Simulation summary

r2SCAN ΔSCF on r2SCAN+rVV10 geometries predicts that a Ti atom (in Cl3Ti; bonded to 3 Cl, and to 2 O of the surface) of the adsorbed product of the step O-H* + TiCl4 → O-TiCl3* + HCl on hydroxylated anatase TiO2(001) at a terminal OH coverage of 4.7 nm⁻² (surface coverage 0.78 nm⁻²) (remark: not checked against measurements; the real surface's full reconstruction is left out; the product may have lower forms; less sure, as electrons probably drifted into a level that the hole pulls down; less sure for a transition metal in a compound) has a Ti 2p3/2 XPS peak shift in binding energy, referenced to Ti with 4 bonded Cl neighbours in TiCl4 vapour of -1.58 eV and a Ti 2p3/2 core-level shift minus its initial-state part, relative to Ti bonded to 4 Cl in gas-phase TiCl4 of -1.24 eV. r2SCAN ΔSCF on r2SCAN+rVV10 geometries gives a surface Ti atom (bonded to 3 N and 3 F; 1.3 Å below the surface's top heavy atom; one of 12 alike) of TiN(111), with a full layer of F in the places of the next N (remark: its lab check passed, but had no case like this; an idealized termination) a ΔBE(Ti 2p3/2) vs. the substrate peak of -0.21 eV, an initial-state component of the Ti 2p3/2 binding energy shift with respect to the substrate line of 0.03 eV and a relaxation contribution to the Ti 2p3/2 chemical shift with respect to the substrate peak of -0.24 eV. PBEsol ΔSCF on r2SCAN+rVV10 geometries predicts that a surface Ti atom (bonded to 8 Si, and to 5 C of the adsorbate; 0.5 Å above the adsorbate-free surface's top heavy atom) beside reacted Pt(MeCp)Me3 (split into C3H9Pt (on Si and Ti) and C6H7 (on Ti)) on clean (001) face of TiSi2 in the C54 structure (surface coverage 0.64 nm⁻²) (remark: its lab check passed, but had no case like this; the thin slab distorts; the surface is metastable, as it has a lower form; other products may be lower) has a ΔBE(Ti 2p3/2) vs. the substrate peak of 0.88 eV. RPBE ΔSCF on r2SCAN+rVV10 geometries gives a Ti atom (in Cl2Ti; bonded to 2 Cl, and to 2 O and Mo of the surface) of reacted TiCl4 (split into Cl2Ti (on Mo and O) and 2 × Cl (on Mo)) on half-monolayer (2×1) phase of O in triply coordinated sites on Mo(110) (surface coverage 0.89 nm⁻²) (remark: not checked against measurements; other products may be lower; less sure for a transition metal in a compound) an EB(Ti 2p3/2) + Φ(adsorbate-free surface) − EB(Ti 2p3/2 of Ti bonded to 4 Cl in gas-phase TiCl4) of -4.22 eV. r2SCAN ΔSCF on r2SCAN+rVV10 geometries predicts that a Ti atom (bonded to 4 Cl, and to O of the surface) of intact adsorbed TiCl4 on OH-terminated amorphous HfO2 (6.7 OH nm⁻²) (surface coverage 0.84 nm⁻²) (remark: not checked against measurements; one small patch, and a learned potential made the glass; a bond of the surface opens; less sure for a transition metal in a compound) has a Ti 2p3/2 XPS peak shift in binding energy, referenced to Ti with 4 bonded Cl neighbours in TiCl4 vapour of -2.92 eV, an initial-state contribution to the titanium 2p3/2 chemical shift from titanium with 4 bonded chlorine neighbours in TiCl4 vapour of -1.81 eV and a Ti 2p3/2 core-level shift minus its initial-state part, relative to Ti bonded to 4 Cl in gas-phase TiCl4 of -1.11 eV. r2SCAN ΔSCF on r2SCAN+rVV10 geometries gives a Ti atom (in C4H14N3Ti; bonded to 3 N, and to N of the surface) of the adsorbed product of the step N-Ti(NMe2)3* + NH3 → N-Ti(NH2)(NMe2)2* + HNMe2 (earlier: Ti(NMe2)4 binds at N-H and loses NMe2 as HNMe2) on β-Si3N4(0001) with 6.0 NH2 and 6.0 NH per nm² (coverage 0.67 per nm²) (remark: not checked against measurements; the product may have lower forms; less sure, as electrons probably drifted into a level that the hole pulls down; less sure for a transition metal in a compound) a core-level Ti 2p3/2 binding-energy shift (relative to Ti bonded to 4 N in gaseous Ti(NMe2)4) of -0.55 eV and a final-state (screening) part of the Ti 2p3/2 shift (relative to Ti bonded to 4 N in gaseous Ti(NMe2)4) of -0.71 eV.